Calculated properties

formula, space group, case, method, theoretical smallest direct gap [eV]
ordered Hf0.5Zr0.5O2, #59, biaxially strained by +2% in the (001) plane, HSE06@PBE, 5.953